{"formula": "hydroxylated α-Al2O3(0001), with 15.3 bridging OH per nm²", "case": "surface Al atom (bonded to 5 O; 1.4 Å below the adsorbate-free surface's top heavy atom) beside intact adsorbed AlMe, coverage 0.73 per nm²", "xc": "r2SCAN ΔSCF on r2SCAN+rVV10 geometries", "remark": "its lab check passed, but had no case like this; its calibration, in a metal, may not carry over; at best metastable, as a reacted form is lower; a bond of the surface opens", "core-level Al 2p3/2 binding energy (from the vacuum level of the adsorbate-free surface, calibrated to one measured line) [eV]": 77.95}
{"formula": "clean NiAl(110) slab", "case": "surface Al atom (bonded to 6 Ni and 4 Al, and to O of the adsorbate; 0.1 Å above the adsorbate-free surface's top heavy atom; one of 2 alike) beside reacted CO2 (split into O (on Al and Ni) and CO (on Ni)), coverage 1.08 per nm²", "xc": "r2SCAN ΔSCF on r2SCAN+rVV10 geometries", "remark": "its lab check passed, but had no case like this; its calibration, in a metal, may not carry over; other products may be lower", "core-level Al 2p3/2 binding energy (from the Fermi level, calibrated to one measured line) [eV]": 72.84}
{"formula": "clean AlN(10-10) slab", "case": "surface Al atom (bonded to 3 N, and to N of the adsorbate; level with the adsorbate-free surface's top heavy atom; one of 2 alike) beside intact adsorbed SiH(NMe2)3, coverage 1.08 per nm²", "xc": "HSE06 ΔSCF on r2SCAN+rVV10 geometries", "remark": "its lab check passed, but had no case like this; its calibration, in a metal, may not carry over; at best metastable, as a reacted form is lower", "core-level Al 2p3/2 binding energy (from the vacuum level of the adsorbate-free surface, calibrated to one measured line) [eV]": 77.88}
{"formula": "clean RuAl(110) slab", "case": "surface Al atom (bonded to 6 Ru and Al, and to O of the adsorbate; 0.1 Å above the adsorbate-free surface's top heavy atom; one of 2 alike) beside reacted O2 (split into 2 × O (on Al and Ru)), coverage 1.00 per nm²", "xc": "r2SCAN ΔSCF on r2SCAN+rVV10 geometries", "remark": "its lab check passed, but had no case like this; its calibration, in a metal, may not carry over; other products may be lower", "core-level Al 2p3/2 binding energy (from the Fermi level, calibrated to one measured line) [eV]": 72.12}
{"formula": "Co(0001) (clean surface)", "case": "Al atom (in C4H10Al; bonded to 2 C, and to 3 Co of the surface) of reacted AlEt3 (split into C4H10Al (on Co) and C2H5 (on Co)), coverage 1.19 per nm²", "xc": "PBEsol ΔSCF on r2SCAN+rVV10 geometries", "remark": "its lab check passed, but had no case like this; its calibration, in a metal, may not carry over; other products may be lower", "core-level Al 2p3/2 binding energy (from the Fermi level, calibrated to one measured line) [eV]": 72.19}
{"formula": "β-Si3N4(0001) (6.0 NH2/nm², 6.0 NH/nm²)", "case": "Al atom (in AlClH2N; bonded to N and Cl, and to 3 N of the surface) of the adsorbed product of the step N-AlMeCl* + NH3 → N-AlCl(NH2)* + CH4 (earlier: AlMe2Cl monomer binds at N-H and loses Me as CH4), coverage 0.67 per nm²", "xc": "PBEsol ΔSCF on r2SCAN+rVV10 geometries", "remark": "its lab check passed, but had no case like this; its calibration, in a metal, may not carry over; the product may have lower forms", "core-level Al 2p3/2 binding energy (from the vacuum level of the adsorbate-free surface, calibrated to one measured line) [eV]": 77.40}
{"formula": "surface of dried amorphous SiO2, with exposed Si atoms under strain and 1.4 free OH per square nanometre", "case": "Al atom (bonded to O and 2 C, and to O of the surface) of intact adsorbed AlMe2(OiPr), coverage 0.69 per nm²", "xc": "HSE06 ΔSCF on r2SCAN+rVV10 geometries", "remark": "its lab check passed, but had no case like this; one small patch, and a learned potential made the glass; the surface is metastable, as it has a lower form; its calibration, in a metal, may not carry over; at best metastable, as a reacted form is lower", "core-level Al 2p3/2 binding energy (from the vacuum level of the adsorbate-free surface, calibrated to one measured line) [eV]": 79.79}